[r2SCAN] As2CsS2Y3 in R-3m: net magnetic moment μ = 0.00 μB/atom
[r2SCAN] AlOs2Ta in Fm-3m: shear modulus of elasticity = 163 GPa, modulus of elasticity = 413 GPa